When orthorhombic Zr2Ru3NiSi2Ge [Amm2] is calculated with r2SCAN (remark: doubtful: the cell and its end members may not have kept one structure), the mixing energy relative to Zr2Ru3NiSi3 and Zr2Ru3NiGe3 in the Amm2 structure is 21.80 meV atom⁻¹.